DFT results

1. wurtzite GaN (P63mc, no. 186), Mn_Ga-B_Ga associate, charge +1, spin 3/2, about C1 symmetry, nucleus: Ga with 4 N at 1.93 to 2.00 Å, 3.11 Å from the atom with the most spin: PBEsol on HSE06 geometries ⁶⁹Ga nuclear quadrupole coupling eQV_zz/h 14.8 MHz, site spin magnetisation (Voronoi-cell integration) 0.011 electrons
2. β-Ga2O3 (C2/m), Li on Ga's site next to S on O's site, charge +1, spin 1/2, on the Ga site with 4 O at a mean 1.84 Å and the O site with 3 Ga at a mean 1.91 Å, about C1 symmetry, nucleus: Ga with 5 O at 1.93 to 2.07 Å and 1 S at 2.38 Å, 2.38 Å from the atom with the most spin: r2SCAN on HSE06 geometries (remark: this charge is never the stable one; the sign means little, as η is near 1) ⁶⁹Ga nuclear quadrupole coupling eQV_zz/h 9.11 MHz